[r2SCAN] an O vacancy near the interface of orthorhombic Hf0.5Zr0.5O2(100) on amorphous SiO2, 1.9 Å into the amorphous SiO2 from interface 1, at a site bonded to 2 Si (remark: one site in one model; a metastable level in HSE06; the defect moves or rebonds away from this site; a nearby site is lower; a lower state of another sort isn't counted; not converged with the cell's size; the same calculation in HSE06 missed its lab check): CTL (+2/+1) relative to the o-Hf₀.₅Zr₀.₅O₂ VBM = 2.37 eV